First-principles data

Formula & System & Method & Remark & Energy relative to AbA BaB stacking [meV per unit cell] & Interlayer spacing between the facing atomic planes [Å] & Electrostatic potential step (vacuum above minus below) [mV] \\
\hline
bilayer of WSSe (S-W-Se from the bottom) on MoSSe (S-Mo-Se from the bottom) with its upper layer shifted 7/12 of the cell's long diagonal from AbA AcA stacking & sites lettered from the bottom, anions in capitals, strained to a common lattice, AbA BaB is at 1/3 & r²SCAN+rVV10 & not checked against measurements & 22.06 & 3.318 & 1405.3 \\
bilayer of H-MoSTe (Te-Mo-S from the bottom) on WSe2 with its upper layer shifted 7/12 of the cell's long diagonal from AbA AcA stacking & sites lettered from the bottom, anions in capitals, strained to a common lattice, AbA BaB is at 1/3 & r²SCAN+rVV10 & not checked against measurements & 33.19 & 3.650 & -1440.2 \\